Compound  Symmetry  Method  Result  observed
cubic ScTiIrZn  F4̄3m  r2SCAN  interband ε2 (0.5 eV) 61; interband ε2 (0.75 eV) 53; interband ε2 (1 eV) 44; interband ε2 (1.25 eV) 35; interband ε2 (1.5 eV) 27; interband ε2 (2 eV) 14  -
orthorhombic Zr₂GaSi  Amm2  r2SCAN  field gradient Vzz (Ga) -3.26 ×10²¹ V/m²; field gradient's asymmetry (Ga) 0.62; quadrupole coupling size (Ga) 13.5 MHz; highest NQR line (Ga) 7.15 MHz; field gradient Vzz (Si) -1.44 ×10²¹ V/m²; field gradient's asymmetry (Si) 0.23  -
Tl2YGaBr6  R3  HSE06  calculated band gap 3.6 eV  -
Cs3AgHg2Cl8  P-3m1  r2SCAN+rVV10 shifted to the HSE06 gap  refractive index at 589 nm (across c) 1.89; refractive index at 589 nm (along c) 1.95  -
NaCaOF  P4/mmm  r2SCAN  nearest neighbours (Ca–O) 2.35 Å; nearest neighbours (Na–F) 2.35 Å  -
monoclinic NaCaB₅O₉  P2₁/c  r2SCAN  hole mass (along b) 6.4 m_e; hole mass (at 19° from the normal to the bc plane) 11 m_e; hole mass (at 19° from c) 16 m_e  -
ScMnP  Pnma  r2SCAN  field gradient Vzz (Sc) -1.30 ×10²¹ V/m²; field gradient's asymmetry (Sc) 0.33; quadrupole coupling size (Sc) 6.90 MHz; highest NQR line (Sc) 1.46 MHz; field gradient Vzz (Mn) 1.38 ×10²¹ V/m²; field gradient's asymmetry (Mn) 0.68  -
orthorhombic ReSbOF₁₀  Cmmm  r2SCAN+rVV10  electron density of states mass 25 m_e; effective density of conduction states at 300 K 3.1e+21 per cm³; distance to the next conduction band 0.00 eV; hole mass 23 m_e; hole density of states mass 13 m_e; effective density of valence states at 300 K 1.2e+21 per cm³  -
monoclinic HfVO₄  P2/c  r2SCAN+U  elastic constant (C11) 470 GPa; elastic constant (C12) 151 GPa; elastic constant (C13) 162 GPa; elastic constant (C22) 324 GPa; elastic constant (C23) 189 GPa; elastic constant (C33) 434 GPa  -
Zr2Mn2In  Cmmm  r2SCAN  electrons per atom (filled shells, Zr 4d) 3.2; band centre from the Fermi level (filled shells, Zr 4d) -1.79 eV; electrons per atom (filled shells, Mn 3d) 5.5; band centre from the Fermi level (filled shells, Mn 3d) -3.00 eV; electrons per atom (filled shells, In 5s) 1.2; band centre from the Fermi level (filled shells, In 5s) -6.19 eV  -
ScZrIn2  P4/mmm  r2SCAN  volume 22 Å³/atom  -
LuNi2SiH  Cmcm  r2SCAN  field gradient Vzz (Lu) -12.3 ×10²¹ V/m²; field gradient's asymmetry (Lu) 0.73; quadrupole coupling size (Lu) 1041 MHz; highest NQR line (Lu) 211 MHz; field gradient Vzz (Ni) -1.10 ×10²¹ V/m²; field gradient's asymmetry (Ni) 0.64  -
Zr5ZnGe3  P63/mcm  r2SCAN  unscreened plasma energy of free electrons 3.10 eV; least unscreened plasma energy over polarisations 2.17 eV; lowest plasmon 17.26 eV; sunlight absorbed by an opaque piece 48 %; daylight through a 10 nm film 25 %; width of hyperbolic range 0.00 eV  -
half-Heusler ZrPtPb  -  r2SCAN  volume 23 Å³/atom  -
orthorhombic Ca₃Ir₂Zn₃  Pnma  r2SCAN  volume 21 Å³/atom  -
monoclinic MnScF₇  P2₁  r2SCAN+U  shear modulus 40.4 GPa; Young's modulus 95.8 GPa; Poisson ratio 0.18; density 3.59 g/cm³; hydrostatic bulk modulus 47.9 GPa; universal anisotropy index 2.1  -
monoclinic Zr₈C₂N₃  C2/m  r2SCAN  permittivity at 633 nm (ε1) 1.0; permittivity at 633 nm (ε2) 15  -
Sc2AgZn6  P6/mmm  r2SCAN  interband ε2 (0.5 eV) 47; interband ε2 (0.75 eV) 84; interband ε2 (1 eV) 46; interband ε2 (1.25 eV) 25; interband ε2 (1.5 eV) 21; interband ε2 (2 eV) 16  -
monoclinic BiTe₂  C2/m  HSE06  calculated band gap 0.7 eV  -
Y2Ru2Al  Cmce  r2SCAN  absorption of a small sphere in water (400 to 700 nm) 15 μm²/μm³; absorption of a small sphere in water (700 to 1350 nm) 4.9 μm²/μm³  -
tetragonal ordered Hf₀.₅Ti₀.₅N  I4₁/amd  r2SCAN  field gradient Vzz (Hf) 2.14 ×10²¹ V/m²; field gradient's asymmetry (Hf) 0.00; quadrupole coupling size (Hf) 174 MHz; highest NQR line (Hf) 37.4 MHz; field gradient Vzz (Ti) -0.80 ×10²¹ V/m²; field gradient's asymmetry (Ti) 0.00  -
Pb6B10O21  P-1  r2SCAN  elastic constant (C24) 25.5 GPa; elastic constant (C25) -9.5 GPa; elastic constant (C26) -1.0 GPa; elastic constant (C34) 17.9 GPa; elastic constant (C35) -9.9 GPa; elastic constant (C36) -9.4 GPa  -
monoclinic La₂In₃Ge₂  C2/m  r2SCAN  absorption of a small sphere in water (400 to 700 nm) 14 μm²/μm³; absorption of a small sphere in water (700 to 1350 nm) 4.3 μm²/μm³  -
β-CsSb  P2₁/c  r2SCAN+rVV10  energy above hull 0.0 meV/atom; cohesive energy 2.41 eV/atom; density 4.66 g/cm³; formation energy with spin-orbit coupling -0.627 eV/atom  CsSb (P212121): density 4.58 g/cm³ (X-ray)